At the vdW-DF-cx level, the (010) surface plane of Al3Ag4 (Cm) (5.9 Å thick) shows a density of electronic states g(E) within roughly 0.2 eV on either side of the Fermi level of 0.358 states/eV per atom.
According to DFT-PBEsol, the (10-10) surface of Y3NiIn2Ga3 (P-62m) (6.1 Å film) has a density of electronic states g(E) within roughly 0.2 eV on either side of the Fermi level of 0.860 states/eV per atom.
At the DFT-r2SCAN level, the (100) surface plane of PtRh2Ru (I-4m2) (7.6 Å thick) shows a density of electronic states g(E) within roughly 0.2 eV on either side of the Fermi level of 1.662 states/eV per atom.
According to DFT-r2SCAN, the (110) surface of MgWRh2 (P4/mmm) (10.1 Å film) has a density of electronic states g(E) within roughly 0.2 eV on either side of the Fermi level of 0.579 states/eV per atom.
At the DFT-HSE06 level, NiAs-type IrSn (P63/mmc) shows a density of electronic states g(E) within roughly 0.2 eV on either side of the Fermi level of 0.305 states/eV per atom and a Fermi-surface average of vF of 9.794 10⁵ m/s.
At the DFT-r2SCAN level, the (10-11) surface plane of Ni2CoFe2 (R-3m) (8.5 Å thick) (remark: doubtful: the cells may differ in a second way, such as a distortion that only some of them made, so their differences needn't come from the stated change) shows a density of electronic states g(E) within roughly 0.2 eV on either side of the Fermi level of 0.729 states/eV per atom.
According to PBEsol+D3(BJ), CaCuBi (F-43m) has a density of electronic states g(E) within roughly 0.2 eV on either side of the Fermi level of 0.077 states/eV per atom.
At the DFT-PBEsol level, the (101) surface plane of Nb2TaSi2 (P4/mbm) (12.3 Å thick) shows a density of electronic states g(E) within roughly 0.2 eV on either side of the Fermi level of 0.603 states/eV per atom.
At the v2-sregTM level, a (100)-oriented slab of Cu8Au2Ge (film thickness ~13 Å, plane indexed on the ordered lattice, Hg replacing the outermost Au atoms) shows a density of electronic states g(E) within roughly 0.2 eV on either side of the Fermi level of 0.371 states/eV per atom.
According to MS-B86bl, Ta3C2 (R-3c) has a density of electronic states g(E) within roughly 0.2 eV on either side of the Fermi level of 0.467 states/eV per atom.
At the DFT (LDA) level, the (100) surface plane of Ag2Zr (I4/mmm) (3.5 Å thick) shows a density of electronic states g(E) within roughly 0.2 eV on either side of the Fermi level of 0.722 states/eV per atom.
At the DFT-r2SCAN level, the (10-10) surface plane of ReO3 (rhenium trioxide) (P6/mmm) (9.3 Å thick) shows a density of electronic states g(E) within roughly 0.2 eV on either side of the Fermi level of 0.292 states/eV per atom.